orthorhombic Fe5Ir (Cmmm, #65) (at 2.5 gigapascals) was studied in PBEsol, where its density of states within about 0.2 eV of the Fermi level equals 0.942 states/eV per atom, its spin polarisation near the Fermi level equals 20.90 % and its largest spin moment on one atom equals 2.460 μB.

tetragonal TiPd2Co (P4/mmm, #123) (keeping the HfPd2Co lattice) was studied in PBEsol, where its density of states within about 0.2 eV of the Fermi level equals 0.730 states/eV per atom, its mean Fermi velocity equals 2.245 10⁵ m/s, its spin polarisation near the Fermi level equals -85.30 %, its largest spin moment on one atom equals 1.079 μB, its magnetocrystalline anisotropy (positive for an easy axis) equals -0.013 meV/atom and its magnetocrystalline anisotropy per volume (positive for an easy axis) equals -0.146 MJ/m³.

Within PBEsol, tetragonal Fe4CoNi3 (P4mm, #99) ((100) in-plane biaxial strain of +1%) is found to have a density of states within about 0.2 eV of the Fermi level of 1.016 states/eV per atom, a spin polarisation near the Fermi level of -45.42 %, a largest spin moment on one atom of 2.486 μB, an energy relative to the unstrained cell of 2.572 meV/atom and a mean in-plane stress, positive in tension of 4.067 GPa.

Within PBEsol, rhombohedral Zr2V2C3N (R-3m, #166) is found to have a density of states within about 0.2 eV of the Fermi level of 0.514 states/eV per atom.

V4Fe5Ge (P4/mmm) was studied in LDA, where its density of states within about 0.2 eV of the Fermi level equals 1.298 states/eV per atom, its spin polarisation near the Fermi level equals 61.39 % and its largest spin moment on one atom equals 0.986 μB.

trigonal Hf3C2N (P-3m1, #164) was studied in PBEsol+D3(BJ)-ATM, where its density of states within about 0.2 eV of the Fermi level equals 0.159 states/eV per atom.

Within r2SCAN, cubic PdTi (Pm-3m, #221) (at 16 gigapascals) is found to have a density of states within about 0.2 eV of the Fermi level of 1.339 states/eV per atom, a mean Fermi velocity of 4.068 10⁵ m/s, an elastic constant C11 of 202.4 GPa, an elastic constant C12 of 250.1 GPa and an elastic constant C44 of 61.80 GPa.

hexagonal PdS (P6_3/mmc, #194) ((0001) in-plane biaxial strain of +2%) was studied in r2SCAN, where its density of states within about 0.2 eV of the Fermi level equals 0.523 states/eV per atom, its energy relative to the unstrained cell equals 6.501 meV/atom and its mean in-plane stress, positive in tension equals 3.234 GPa.

tetragonal TaW5Mo4 (P4/mmm, #123) ((001)-plane biaxial strain: +3%, cell clamped out of plane) was studied in LDA (remark: doubtful), where its density of states within about 0.2 eV of the Fermi level equals 0.581 states/eV per atom.

orthorhombic Hf4Zr2FeAs2 (Amm2, #38) (-1% uniaxial deformation along [010]) was studied in HSE06, where its density of states within about 0.2 eV of the Fermi level equals 0.498 states/eV per atom, its energy relative to the unstrained cell equals 1.134 meV/atom and its uniaxial stress, positive in tension equals -1.946 GPa.

Within r2SCAN-L, ZrHfGa4 (P6/mmm) is found to have a density of states within about 0.2 eV of the Fermi level of 0.181 states/eV per atom.

monoclinic Ag2Cu3Al5 (Cm, #8) was studied in LDA, where its density of states within about 0.2 eV of the Fermi level equals 0.230 states/eV per atom.

hexagonal Y3NiIn5 (P-62m, #189) was studied in WC, where its density of states within about 0.2 eV of the Fermi level equals 0.356 states/eV per atom.

Within r2SCAN, Sc3Co2Al4 (P-6) (spins ferromagnetic) is found to have a density of states within about 0.2 eV of the Fermi level of 0.463 states/eV per atom, a spin polarisation near the Fermi level of -6.93 % and a largest spin moment on one atom of 0.709 μB.

orthorhombic Ta3Nb (Cmcm, #63) was studied in mBEEF, where its density of states within about 0.2 eV of the Fermi level equals 1.349 states/eV per atom.

tetragonal Mg4RuCu3 (P4/mmm, #123) was studied in LDA, where its density of states within about 0.2 eV of the Fermi level equals 0.378 states/eV per atom.

Within WC, Sr2In (P-62m) (remark: doubtful) is found to have a density of states within about 0.2 eV of the Fermi level of 0.932 states/eV per atom.

MnP-type PdSi (+0.75% uniaxial deformation along [010]) was studied in mTASK, where its density of states within about 0.2 eV of the Fermi level equals 0.205 states/eV per atom.

Within LDA, tetragonal Ca6Mg2CN (P4/mmm, #123) (at 1 gigapascals) is found to have a density of states within about 0.2 eV of the Fermi level of 0.899 states/eV per atom.

tetragonal WMoPd4 (P4/mmm, #123) (strained +4.5% in shear between [001] and [110]) was studied in r2SCAN+rVV10, where its density of states within about 0.2 eV of the Fermi level equals 0.717 states/eV per atom.

monoclinic Mo4N3 (C2/m, #12) was studied in HISS, where its density of states within about 0.2 eV of the Fermi level equals 0.152 states/eV per atom.

monoclinic NbSn2S6 (C2/m, #12) (-3% uniaxial deformation along [001]) was studied in r2SCAN+D3(BJ), where its density of states within about 0.2 eV of the Fermi level equals 0.212 states/eV per atom, its energy relative to the unstrained cell equals 2.277 meV/atom and its uniaxial stress, positive in tension equals -0.982 GPa.

Within LDA, orthorhombic CeRuCr (Imma, #74) (remark: not the ground state; doubtful) is found to have a density of states within about 0.2 eV of the Fermi level of 1.439 states/eV per atom.

Pd7Ag (Fm-3m) was studied in PBEsol, where its density of states within about 0.2 eV of the Fermi level equals 1.660 states/eV per atom, its shear modulus (Hill average) equals 54.92 GPa, its Young's modulus (Hill average) equals 150.4 GPa, its elastic constant C11 equals 233.0 GPa, its elastic constant C12 equals 170.5 GPa and its elastic constant C44 equals 80.11 GPa.